First-principles data

Calculations on Co5B2As (I4/mcm) with DFT (r2SCAN) yield a cell volume per atom of 9.7 A^3/atom.

Calculations on CsNdTe2(10-14) surface (R-3m) with DFT (r2SCAN) yield a surface energy γ of 0.26 J m⁻².

Calculations on CdSc2Se4 (Fd-3m) with r2SCAN+rVV10 yield a cell volume per atom of 25.3 A^3/atom.

Calculations on TaAu2 (Immm) with DFT (r2SCAN) yield a density of 18.57 g/cc, an energy above the convex hull of competing phases of 46 meV per atom, a cohesive energy of 4.99 eV/atom and an electronic DOS g(E_F) of 0.33 per eV per atom.

With HSEsol, we obtain for CsAs3O6 (P21) a cell volume per atom of 19.6 A^3/atom.

With r2SCAN, harmonic, we obtain for CsMg4B3N6 (P-1) (element: Cs) a square root of the one-axis MSD of cesium atoms at 298 K calculated with the r²SCAN functional of 0.173 angstrom.

Calculations on Ga18Al17Ge2As35 (P1) with DFT (r2SCAN) yield a heat of formation of -0.51 eV/atom.

With r2SCAN+rVV10, we obtain for Zn3WO6(10-10) surface (R3) (remark: a learned potential puts a cut that couldn't be used 0.46 J/m² lower) an electron affinity χ from a semilocal functional of 3.27 eV and an E_vac − E_VBM (semilocal DFT) of 6.19 eV.